First-principles data

The complex formed by a Cl atom occupying an O lattice site and a N atom occupying an O lattice site (Cl_O–N_O) in cuprite Cu2O (charge 0, Cs symmetry, atom: the defect's N, with 5 Cu as neighbours) was studied in r²SCAN (remark: the structure may be metastable in r2SCAN), where its Einstein frequency along the stiffest axis (all other atoms fixed) equals 669 cm⁻¹, its Einstein wavenumber along the intermediate principal axis (all other atoms fixed) equals 616 cm⁻¹ and its ν̃_E (softest axis, all other atoms fixed) equals 555 cm⁻¹.

The complex formed by a Si atom occupying a Hf lattice site and a Ti atom occupying a Hf lattice site (Si_Hf–Ti_Hf) in polar orthorhombic HfO2 (Pca2_1) (charge -1, C1 symmetry, atom: the defect's Si, with 6 O as neighbours) was studied in HSE06 at r2SCAN's lattice, where its ωE (stiffest axis, all other atoms clamped, 96-site cell, 1 k-point) equals 528 cm⁻¹.

The complex formed by an Ag atom occupying a Zn lattice site and a N atom occupying an O lattice site (Ag_Zn–N_O) in wurtzite ZnO (charge 0, C1 symmetry, atom: the defect's N, with 3 Zn and 1 Ag as neighbours) was studied in RPBE at r2SCAN's lattice, where its ωE (stiffest axis, all other atoms clamped, 72-site cell, 1 k-point) equals 566 cm⁻¹.

A P atom occupying an Al lattice site (P_Al) in wurtzite AlN (charge -2, Cs symmetry, atom: the defect's P, with 2 N and 2 Al as neighbours) was studied in RPBE at r2SCAN's lattice, where its Einstein frequency along the stiffest axis (all other atoms fixed) equals 386 cm⁻¹.

The complex formed by a B atom occupying a Si lattice site and a Cl atom occupying a C lattice site (B_Si–Cl_C) in 4H-SiC (P6_3mc) (4H polytype, charge -1, C1 symmetry, atom: the defect's B, with 3 C as neighbours) was studied in PBEsol at r2SCAN's lattice, where its Einstein frequency along the stiffest axis (all other atoms fixed) equals 748 cm⁻¹.

C on O's site next to La on Zr's site in HfZrO4 (Pc) (polar orthorhombic phase, Hf and Zr in alternate (001) planes, charge 0, at a 3-fold site of O, C1 symmetry, atom: the defect's C, with 1 O, 1 Hf, 2 Zr and 1 La as neighbours) was studied in r²SCAN, where its Einstein frequency along the stiffest axis (all other atoms fixed) equals 775 cm⁻¹, its Einstein wavenumber along the intermediate principal axis (all other atoms fixed) equals 718 cm⁻¹ and its ν̃_E (softest axis, all other atoms fixed) equals 398 cm⁻¹.

Al on Si's site next to S on O's site in α-quartz SiO2 (P3221) (charge +1, C1 symmetry, atom: the defect's Al, with 4 O as neighbours) was studied in RPBE at r2SCAN's lattice (remark: the structure may be metastable in r2SCAN), where its Einstein frequency along the stiffest axis (all other atoms fixed) equals 629 cm⁻¹.

Within r²SCAN, the complex formed by an Al atom occupying a La lattice site and a N atom occupying an O lattice site (Al_La–N_O) in hexagonal La2O3 (charge +4, at a 4-fold site of O, C1 symmetry, atom: the defect's Al, with 3 O, 1 N and 1 La as neighbours) is found to have an Einstein frequency along the stiffest axis (all other atoms fixed) of 570 cm⁻¹, an Einstein wavenumber along the intermediate principal axis (all other atoms fixed) of 518 cm⁻¹ and a ν̃_E (softest axis, all other atoms fixed) of 447 cm⁻¹.

Within r²SCAN, the complex formed by a N atom occupying a Se lattice site and a N atom occupying a Se lattice site (N_Se–N_Se) in 2H-WSe2 (2H polytype, at the measured lattice, charge 0, Cs symmetry, atom: the other of the defect's two N, with 3 W as neighbours) is found to have an Einstein frequency along the stiffest axis (all other atoms fixed) of 589 cm⁻¹, an Einstein wavenumber along the intermediate principal axis (all other atoms fixed) of 570 cm⁻¹ and a ν̃_E (softest axis, all other atoms fixed) of 535 cm⁻¹.

Within r²SCAN, the complex formed by a C atom occupying an O lattice site and a Si atom occupying a Ga lattice site (C_O–Si_Ga) in β-Ga2O3 (charge -1, at a 4-fold site of O and a 4-fold site of Ga, Cs symmetry, atom: the defect's Si, with 3 O and 1 C as neighbours) is found to have an Einstein frequency along the stiffest axis (all other atoms fixed) of 611 cm⁻¹, an Einstein wavenumber along the intermediate principal axis (all other atoms fixed) of 584 cm⁻¹ and a ν̃_E (softest axis, all other atoms fixed) of 543 cm⁻¹.

The complex formed by a Ti atom occupying an In lattice site and interstitial O (Ti_In–O_i) in bixbyite In2O3 (charge +2, C1 symmetry, atom: the defect's O, with 1 O, 1 Ti and 1 In as neighbours) was studied in r²SCAN (remark: further local modes may be missing), where its Einstein frequency along the stiffest axis (all other atoms fixed) equals 778 cm⁻¹, its Einstein wavenumber along the intermediate principal axis (all other atoms fixed) equals 405 cm⁻¹ and its ν̃_E (softest axis, all other atoms fixed) equals 242 cm⁻¹.

Within r²SCAN, the complex formed by an In atom occupying a Zn lattice site and a Li atom occupying a Zn lattice site (In_Zn–Li_Zn) in sphalerite ZnSe (charge 0, Cs symmetry, atom: the defect's Li, with 4 Se as neighbours) is found to have an Einstein frequency along the stiffest axis (all other atoms fixed) of 392 cm⁻¹, an Einstein wavenumber along the intermediate principal axis (all other atoms fixed) of 387 cm⁻¹ and a ν̃_E (softest axis, all other atoms fixed) of 357 cm⁻¹.

Within PBEsol at r2SCAN's lattice, the complex formed by a S atom occupying a N lattice site and a Si atom occupying a B lattice site (S_N–Si_B) in c-BN (charge 0, Cs symmetry, atom: the defect's Si, with 3 N, 1 B and 1 S as neighbours) (remark: may depend on the cell's size and k-points) is found to have an Einstein frequency along the stiffest axis (all other atoms fixed) of 686 cm⁻¹.

The complex formed by a Si atom occupying an Al lattice site and an O-site vacancy (Si_Al–V_O) in theta-Al2O3 (charge 0, at a 3-fold site of O, C1 symmetry, atom: the defect's Si, with 3 O and 1 Al as neighbours) was studied in r²SCAN, where its Einstein frequency along the stiffest axis (all other atoms fixed) equals 535 cm⁻¹, its Einstein wavenumber along the intermediate principal axis (all other atoms fixed) equals 510 cm⁻¹ and its ν̃_E (softest axis, all other atoms fixed) equals 419 cm⁻¹.

The complex formed by Bi on a lattice site and C on a lattice site (Bi_Ge–C_Ge) in α-Ge (at the measured lattice, charge +1, C3v symmetry, atom: the defect's C, with 3 Ge and 1 Bi as neighbours) was studied in r²SCAN, where its Einstein frequency along the stiffest axis (all other atoms fixed) equals 513 cm⁻¹, its Einstein wavenumber along the intermediate principal axis (all other atoms fixed) equals 512 cm⁻¹ and its ν̃_E (softest axis, all other atoms fixed) equals 456 cm⁻¹.

Si on As's site next to a vacancy of Ga in zinc-blende GaAs (F-43m) (charge -2, C3v symmetry, atom: the defect's Si, with 3 Ga as neighbours) was studied in r²SCAN (remark: a nearby empty level may soften the modes too much), where its Einstein frequency along the stiffest axis (all other atoms fixed) equals 337 cm⁻¹, its Einstein wavenumber along the intermediate principal axis (all other atoms fixed) equals 337 cm⁻¹ and its ν̃_E (softest axis, all other atoms fixed) equals 149 cm⁻¹.

The complex formed by a C atom occupying an O lattice site and a Mg atom occupying a Zr lattice site (C_O–Mg_Zr) in monoclinic ZrO2 (P2_1/c) (charge 0, at a 3-fold site of O, C1 symmetry, atom: the defect's C, with 1 O, 3 Zr and 1 Mg as neighbours) was studied in r²SCAN, where its Einstein frequency along the stiffest axis (all other atoms fixed) equals 974 cm⁻¹, its Einstein wavenumber along the intermediate principal axis (all other atoms fixed) equals 424 cm⁻¹ and its ν̃_E (softest axis, all other atoms fixed) equals 336 cm⁻¹.

Within r²SCAN, N on O's site next to interstitial H in MgO (Fm-3m) (charge +1, Cs but nearly C3v symmetry, atom: the defect's N, with 1 H and 6 Mg as neighbours) is found to have an Einstein frequency along the stiffest axis (all other atoms fixed) of 948 cm⁻¹, an Einstein wavenumber along the intermediate principal axis (all other atoms fixed) of 437 cm⁻¹ and a ν̃_E (softest axis, all other atoms fixed) of 397 cm⁻¹.

The complex formed by a P atom occupying a Si lattice site and a Ti atom occupying a Hf lattice site (P_Si–Ti_Hf) in zircon-type HfSiO4 (charge -2, C1 symmetry, atom: the defect's P, with 3 O and 1 Si as neighbours) was studied in PBEsol at r2SCAN's lattice, where its Einstein frequency along the stiffest axis (all other atoms fixed) equals 656 cm⁻¹.

Within r²SCAN, the complex formed by a N atom occupying an O lattice site and a Zn atom occupying a Sn lattice site (N_O–Zn_Sn) in rutile SnO2 (P4_2/mnm) (charge +3, C1 symmetry, atom: the defect's N, with 2 O as neighbours) is found to have an Einstein frequency along the stiffest axis (all other atoms fixed) of 975 cm⁻¹, an Einstein wavenumber along the intermediate principal axis (all other atoms fixed) of 947 cm⁻¹ and a ν̃_E (softest axis, all other atoms fixed) of 331 cm⁻¹.

Within r²SCAN, the complex formed by an O atom occupying a F lattice site and interstitial F (O_F–F_i) in fluorite CaF2 (charge 0, C3v symmetry, atom: the defect's O, with 1 F and 4 Ca as neighbours) (remark: the ground state's spin is unsure; the defect has a further local mode, which wasn't calculated) is found to have an Einstein frequency along the stiffest axis (all other atoms fixed) of 672 cm⁻¹, an Einstein wavenumber along the intermediate principal axis (all other atoms fixed) of 292 cm⁻¹ and a ν̃_E (softest axis, all other atoms fixed) of 291 cm⁻¹.

Ca on Y's site next to interstitial H in cubic Y2O3 (Ia-3) (charge 0, C1 symmetry, atom: the defect's H, with 1 O, 2 Y and 1 Ca as neighbours) was studied in r²SCAN, where its Einstein frequency along the stiffest axis (all other atoms fixed) equals 3325 cm⁻¹, its Einstein wavenumber along the intermediate principal axis (all other atoms fixed) equals 919 cm⁻¹ and its ν̃_E (softest axis, all other atoms fixed) equals 728 cm⁻¹.

The complex formed by a B atom occupying a Si lattice site and O in an interstitial position (B_Si–O_i) in zinc-blende Si0.5Ge0.5 (an ordered alloy, charge -1, C1 but nearly Cs symmetry, atom: the defect's O, with 1 Si and 1 Ge as neighbours) was studied in r²SCAN (remark: the structure may be metastable in r2SCAN), where its Einstein frequency along the stiffest axis (all other atoms fixed) equals 920 cm⁻¹, its Einstein wavenumber along the intermediate principal axis (all other atoms fixed) equals 265 cm⁻¹ and its ν̃_E (softest axis, all other atoms fixed) equals 126 cm⁻¹.

Within r²SCAN, N on S's site next to interstitial H in 2H-WS2 (P63/mmc) (2H polytype, at the measured lattice, charge 0, C3v symmetry, atom: the defect's H, with 1 N as neighbours) is found to have an Einstein frequency along the stiffest axis (all other atoms fixed) of 3348 cm⁻¹, an Einstein wavenumber along the intermediate principal axis (all other atoms fixed) of 877 cm⁻¹ and a ν̃_E (softest axis, all other atoms fixed) of 870 cm⁻¹.

The complex formed by S on a lattice site and Se on a lattice site (S_Si–Se_Si) in c-Si (charge 0, C3v symmetry, atom: the defect's S, with 3 Si as neighbours) was studied in RPBE at r2SCAN's lattice, where its ωE (stiffest axis, all other atoms clamped, 64-site cell, 1 k-point) equals 280 cm⁻¹.

The complex formed by a Si atom occupying a Ge lattice site and a Si atom occupying a Ge lattice site (Si_Ge–Si_Ge) in quartz-type GeO2 (charge 0, C1 symmetry, atom: the other of the defect's two Si, with 4 O as neighbours) was studied in r²SCAN, where its Einstein frequency along the stiffest axis (all other atoms fixed) equals 692 cm⁻¹, its Einstein wavenumber along the intermediate principal axis (all other atoms fixed) equals 656 cm⁻¹ and its ν̃_E (softest axis, all other atoms fixed) equals 644 cm⁻¹.